Calculated properties

We ran r2SCAN on tetragonal Ti2Rh9Sn (P4/mmm) and found that its spectral position of the reflectivity minimum is 580 nm and its reflectance at the dip minimum is 64 %.
When monoclinic AgCuF3 (C2/c) is calculated with r²SCAN+U, the number of 4d electrons per silver atom in filled states is 10, the DOS-weighted average of E − E_VBM over occupied Ag 4d states is -0.48 eV, the number of 3d electrons per copper atom in filled states is 9.1, the DOS-weighted average of E − E_VBM over occupied Cu 3d states is -3.41 eV, the number of 2p electrons per fluorine atom in filled states is 5.7 and the DOS-weighted average of E − E_VBM over occupied F 2p states is -3.74 eV.
When tetragonal LaIrGe (I41md) is calculated with r2SCAN, the g(E_F) is 0.38 per eV per atom.
When trigonal Ag2Zr(PO4)2 (P-3) is calculated with r2SCAN, the m_e* is 0.67 m₀.